DFT results

amorphous InGaZnO4 of low density (5.24 g/cm³), Ga atom (bonded to 4 O; 3.42 Å from the defect) at interstitial H (charge -1; as H on metal; nearest metals In at 1.8 Å, In at 1.9 Å, Zn at 2.6 Å, Ga at 2.8 Å and In at 3.4 Å)
functional: HSE06 on r2SCAN geometries
remark: such values missed their lab check; a learned potential made the glass; usually not the lowest form at this charge; includes a lasting rearrangement of the glass
gallium-71 quadrupolar coupling C_Q: 13.4 MHz

amorphous In-Ga-Zn-O (In:Ga:Zn = 2:1:1), Ga atom (bonded to 4 O; 3.76 Å from the defect) at interstitial H (charge -1; as H on metal; nearest metals Zn at 1.5 Å, Ga at 2.1 Å, In at 2.6 Å, In at 3.2 Å and Ga at 3.5 Å)
functional: r²SCAN
remark: such values missed their lab check; a learned potential made the glass; usually not the lowest form at this charge
gallium-71 quadrupolar coupling C_Q: 18.7 MHz
EFG asymmetry parameter η: 0.35